Simulation summary

When an O3 Re1 Sr1(100) slab in C2/m, monoclinic (12.3 Å thick) is calculated with r²SCAN, the electron affinity (EA) is 2.38 eV.
We ran PET-MAD-S 1.6 (machine-learned potential) on a neutral hafnium vacancy defect (VHf) in Ge3 Hf1 La1 in P6_3/mmc, hexagonal (30 atoms per supercell, pure elements as reference) and found that its energy of formation is 1.93 eV.